Task: estimate the HSE06 result for B4 ZnO.
Answer: HSE06 hole complexity factor 1.2, m_h* in the lightest direction (HSE06) 1.83 m_e, maximum effective mass of holes over all directions with the HSE06 hybrid functional 2.62 m_e, smallest HSE06-calculated vertical energy distance from the hole band to the next band near the VB edge 0.02 eV, assured N_v*K* for holes (HSE06) 1.2 and assured valence-band density of states effective mass at the HSE06 level 2.36 m_e